Simulation summary

When the point defect Zn_{i}× in ZnSi3O7 in Cc (44 atoms/cell) is calculated with DD-r²SCANH, the calculated largest eigenvalue gap in the neighborhood of the Fermi level is 5.808 eV and the calculated HOMO-LUMO gap is 5.808 eV.

When AuK4Cl3 in Pm-3m is calculated with HSE06, the calculated largest eigenvalue gap in the neighborhood of the Fermi level is 4.429 eV and the calculated HOMO-LUMO gap is 4.429 eV.

When As substituting for Te (site 1 of 3) in WMoSTe3 in Cm (1 in 12) is calculated with HSEsol, the calculated largest eigenvalue gap in the neighborhood of the Fermi level is 0.281 eV and the calculated HOMO-LUMO gap is 0.000 eV.

We ran LDA on the point defect Pb_{Al} (site 3 of 4) in ordered Ga0.375Al0.625As in Cm (substituted fraction x = 1/20) and found that its calculated largest eigenvalue gap in the neighborhood of the Fermi level is 0.791 eV and its calculated HOMO-LUMO gap is 0.000 eV.

We ran BEEF-vdW on the point defect In_{Sn} (6-fold site) in tritin octafluoride (Sn3F8) in P21/c (substituted fraction x = 1/12) and found that its calculated largest eigenvalue gap in the neighborhood of the Fermi level is 3.315 eV and its calculated HOMO-LUMO gap is 0.000 eV.

When the point defect Ge_{Sn} in Sn2TlBr5 in Fmmm (substituted fraction x = 1/8) is calculated with HSE06+SOC (remark: doubtful: the cells may differ in a second way, such as a distortion that only some of them made, so their differences needn't come from the stated change), the calculated largest eigenvalue gap in the neighborhood of the Fermi level is 3.258 eV and the calculated HOMO-LUMO gap is 3.258 eV.

In the lab, undoped CdS (zincblende, F-43m) shows a band gap of 2.4 eV (300 K, direct). When the point defect Pt_{Cd} in zinc-blende cadmium sulphide (substituted fraction x = 1/16) is calculated with LDA (remark: doubtful), the calculated largest eigenvalue gap in the neighborhood of the Fermi level is 0.262 eV.

We ran HSE06 on Cd5Zn2S4Se3 in R3m and found that its calculated largest eigenvalue gap in the neighborhood of the Fermi level is 1.548 eV and its calculated HOMO-LUMO gap is 1.548 eV.

We ran HSE06 on the point defect Ge_{i}× in Al2MgGeN4 in Pm (32 atoms/cell) and found that its calculated largest eigenvalue gap in the neighborhood of the Fermi level is 2.158 eV and its calculated HOMO-LUMO gap is 2.158 eV.

When PtGeTe in P213 is calculated with SOGGA, the calculated largest eigenvalue gap in the neighborhood of the Fermi level is 0.228 eV and the calculated HOMO-LUMO gap is 0.228 eV.

We ran r²SCAN0 on ordered InSe0.125S0.875 in Pm and found that its calculated largest eigenvalue gap in the neighborhood of the Fermi level is 3.196 eV and its calculated HOMO-LUMO gap is 3.196 eV.

We ran PBEsol on the point defect Sr_{La} in LaNaS2O8 in P-1 (substituted fraction x = 1/4) and found that its calculated largest eigenvalue gap in the neighborhood of the Fermi level is 4.531 eV and its calculated HOMO-LUMO gap is 0.000 eV.

We ran r2SCAN on the point defect Al_{Hg} in HgCd2MgTe4 in I-42m (substituted fraction x = 1/4) and found that its calculated largest eigenvalue gap in the neighborhood of the Fermi level is 1.252 eV and its calculated HOMO-LUMO gap is 0.000 eV.

When the point defect S_{Te} in ZnBe3Te4 in P-43m (substituted fraction x = 1/32) is calculated with HSE06, the calculated largest eigenvalue gap in the neighborhood of the Fermi level is 2.681 eV and the calculated HOMO-LUMO gap is 2.681 eV.

We ran PBEsol on In2ScRbCl6 in R3 and found that its calculated largest eigenvalue gap in the neighborhood of the Fermi level is 2.791 eV and its calculated HOMO-LUMO gap is 2.791 eV.

When the point defect In_{Sc}× (site 2 of 3) in InSc3Y2N6 in Pm (24 atoms/cell) is calculated with r²SCANh, the calculated largest eigenvalue gap in the neighborhood of the Fermi level is 1.841 eV and the calculated HOMO-LUMO gap is 1.841 eV.

When the point defect V_{O}× (site 1 of 2) in HfY2MgO6 in R3 (40 atoms/cell) is calculated with HSE06, the calculated largest eigenvalue gap in the neighborhood of the Fermi level is 3.555 eV and the calculated HOMO-LUMO gap is 2.428 eV.

When the point defect V_{S}× in Cd3S2Se in Immm (30 atoms/cell) is calculated with HSE06, the calculated largest eigenvalue gap in the neighborhood of the Fermi level is 0.707 eV and the calculated HOMO-LUMO gap is 0.000 eV.

We ran PBEsol on the point defect V_{Ge}× in ordered Ge0.5Si0.5O2 in P-421m (24 atoms/cell) (remark: doubtful: the moment doesn't fit the electron count, so bands are partly filled on this k-mesh) and found that its calculated largest eigenvalue gap in the neighborhood of the Fermi level is 3.052 eV and its calculated HOMO-LUMO gap is 0.000 eV.

We ran HSE06 on the point defect Ga_{Ge} (next to 3 Si and 1 Sn) in ordered Sn0.125Ge0.25Si0.625 in Pm (substituted fraction x = 1/8) and found that its calculated largest eigenvalue gap in the neighborhood of the Fermi level is 0.494 eV and its calculated HOMO-LUMO gap is 0.000 eV.

We ran r²SCAN+rVV10 on the point defect V_{F}× (4-fold site) in PbLaCsF6 in P3 (27 atoms/cell) and found that its calculated largest eigenvalue gap in the neighborhood of the Fermi level is 3.590 eV and its calculated HOMO-LUMO gap is 0.996 eV.

When I substituting for Te in HfTeH2 in R3m (1 in 16) is calculated with r²SCAN+rVV10, the calculated largest eigenvalue gap in the neighborhood of the Fermi level is 0.510 eV and the calculated HOMO-LUMO gap is 0.000 eV.

Experimentally, CuInS2 (I-42d) has a band gap of 1.5 eV (chalcopyrite). When roquesite (copper indium sulfide) is calculated with HISS, the calculated largest eigenvalue gap in the neighborhood of the Fermi level is 1.926 eV and the calculated HOMO-LUMO gap is 1.926 eV.

When the point defect V_{Tl}× (5-fold site) in Tl2Se2O5 in P1 (27 atoms/cell) is calculated with HLE16, the calculated largest eigenvalue gap in the neighborhood of the Fermi level is 2.779 eV and the calculated HOMO-LUMO gap is 0.646 eV.